{"compound": "amorphous InGaZnO4 of low density (4.75 g/cm³)", "system": "O atom (bonded to 1 In, 1 Ga and 1 Zn at 1.88 to 2.25 Å), defect-free, quenched sample 3", "method": "r2SCAN", "remark": "such values missed their lab check; a learned potential made the glass", "oxygen-17 quadrupolar coupling C_Q [MHz]": 3.82, "EFG asymmetry parameter η": 0.10}